Calculated properties

YRu2GeSi (space group I4mm) / r2SCAN-L (remark: doubtful: it includes the strain energy of another functional's geometry) / heat of formation -0.76 eV/atom
VCrMnGe (space group F-43m), (1 1 0) surface plane, thickness t = 8.1 Å / r2SCAN (remark: doubtful) / magnetization M 0.93 μB per atom
MAX-phase Zr2InN, S_N, 1/8 substitution / LDA / D(E) averaged from about 0.4 eV below to about 0.4 eV above E_F 0.424 states/eV per atom
B2 LaIn / BEEF-vdW / D(E) averaged from about 0.4 eV below to about 0.4 eV above E_F 0.821 states/eV per atom